Calculated properties

protolytic elimination of HF from RuO(OH)2F2 + H2O to form RuO(OH)3F in the gas phase by PW6B95-D3(BJ)//ωB97X-D3(BJ) (remark: the same calculation in ωB97M-V missed its lab check on activation energies) → activation enthalpy at 298 K (from separated reactants, singlet path) 21.5 kJ/mol